First-principles data

Crystal; Space group; Functional; Remark; Net magnetic moment [μB per atom]
tetragonal Fe₂Pt₃Al; P4/mmm; r2SCAN meta-GGA; the magnetic order is undecided; 1.2
orthorhombic Mg₂GaSbN₄; Pmn2₁; r2SCAN+rVV10; -; 0.0
cupromolybdite (Cu₃Mo₂O₉); -; r2SCAN+U; -; 0.0
monoclinic Be₂GeSiN₄; Pc; r2SCAN meta-GGA; -; 0.0